{"formula": "In-Ga-Zn oxide (amorphous, 1:1:4 metal atomic ratio)", "case": "O atom (bonded to 2 Ga and 1 Zn at 1.84 to 1.96 Å), pristine structure from quench run 1", "xc": "r2SCAN with semicore states", "remark": "such values missed their lab check; a learned potential made the glass", "¹⁷O quadrupolar coupling constant C_Q [MHz]": 5.47}
{"formula": "MgSe₈Zn₇", "sg": "F4̄3m", "case": "Zr_Mg center, chemically ordered alloy, elemental reservoirs (Δμi = 0 for all species)", "xc": "HSE", "remark": "a hybrid suits this metal reservoir poorly; not checked against measurements", "defect formation energy with EF halfway between the VBM and CBM [eV]": 0.94, "q minimizing the formation energy E_f(q) at EF = Eg/2 above the VBM [e]": 2, "formation energy at the VBM for charge state +2 [eV]": -1.56, "formation energy at the VBM for charge state +1 [eV]": -0.13, "formation energy at the VBM for charge state 0 [eV]": 2.24}
{"formula": "AlMe3 adsorbed on α-cristobalite SiO2(101) with 4.9 single silanols per nm²", "case": "coverage 0.61 per nm², intact", "xc": "rev-vdW-DF2//r2SCAN+rVV10", "remark": "the same calculation in r2SCAN+rVV10 missed its lab check", "binding energy relative to ½ Al2Me6(g) (negative = more stable than the free dimer) [eV]": -0.52}
{"formula": "amorphous In-Ga-Zn oxide (In:Ga:Zn = 2:1:1)", "case": "In atom (bonded to 6 O; to 5 O without the defect; 2.90 Å from the defect) at interstitial H (charge -1; as a hydroxyl; nearest metals Zn at 2.4 Å, Ga at 2.9 Å, In at 2.9 Å, In at 2.9 Å and In at 3.0 Å)", "xc": "LAK on r2SCAN geometries", "remark": "such values missed their lab check, which had only other elements; a learned potential made the glass; it may ionize in a larger cell; metals trap two of the electrons, and in HSE06 such forms are almost never as stable as charge +1", "QCC C_Q for In-115 [MHz]": -306}